According to DFT-r2SCAN, trigonal ScAu3Zn2 [P-3m1, No. 164] has a bulk modulus B of 120 GPa.

According to r²SCAN+rVV10, monoclinic ordered SbTe0.5Se1.5 [P2_1/m, No. 11] has a bulk modulus B of 25 GPa.

At the DFT-r2SCAN level, cubic Ni9Si16 [Fm-3m, No. 225] shows a bulk modulus B of 166 GPa.

According to DFT-r2SCAN, cubic HfZn [Pm-3m, No. 221] has a bulk modulus B of 126 GPa.

At the DFT-r2SCAN level, tetragonal ordered In0.5Ga0.5As [I-42d, No. 122] shows a bulk modulus B of 64 GPa.

At the DFT-r2SCAN level, BaMgCu [P4/nmm] shows a bulk modulus B of 15 GPa.

At the r²SCAN+rVV10 level, wurtzite manganese(II) selenide shows a bulk modulus B of 54 GPa.

At the DFT-r2SCAN level, cubic MoFeSi [F-43m, No. 216] shows a bulk modulus B of 235 GPa.

According to DFT-r2SCAN, LiSr2Si3 [Fddd] has a bulk modulus B of 48 GPa.

According to DFT-r2SCAN, Zr7VFeNi7As8 [Pm] has a bulk modulus B of 163 GPa.

According to DFT-r2SCAN, hexagonal Ti2TaC2N [P6_3/mmc, No. 194] has a bulk modulus B of 297 GPa.

At the DFT-r2SCAN level, orthorhombic Ba5Sb2O2 [Amm2, No. 38] shows a bulk modulus B of 33 GPa.

According to DFT-PBEsol, orthorhombic Na2TaAs2 [Ibam, No. 72] has a bulk modulus B of 30 GPa.

At the DFT-r2SCAN level, Ta3AsO10 [P1] shows a bulk modulus B of 148 GPa.

At the DFT-r2SCAN level, Sc3MgB4H [P3m1] shows a bulk modulus B of 115 GPa.

According to DFT-r2SCAN, tetragonal CeTh3Fe4Si4 [P4mm, No. 99] has a bulk modulus B of 71 GPa.

At the r²SCAN+rVV10 level, triclinic MnSn4O4(PO4)5 [P1, No. 1] shows a bulk modulus B of 54 GPa.

At the DFT-r2SCAN level, Sr8La4Cu3O6N6 [Immm] shows a bulk modulus B of 97 GPa.

According to DFT-PBEsol, orthorhombic LaSi (lanthanum monosilicide) [Cmcm, No. 63] has a bulk modulus B of 71 GPa.

At the DFT-r2SCAN level, RbPt3In5Ga [Pmmn] shows a bulk modulus B of 33 GPa.

At the DFT-r2SCAN level, orthorhombic NaMnAlO4 [Pmmn, No. 59] shows a bulk modulus B of 100 GPa.

At the DFT-r2SCAN level, Zn5I2O12 [P312] shows a bulk modulus B of 154 GPa.

According to DFT-r2SCAN, Hg4Ge23 [Pm-3n] has a bulk modulus B of 65 GPa.

According to DFT-r2SCAN, rhombohedral CoZr7Br6 [R-3, No. 148] has a bulk modulus B of 30 GPa.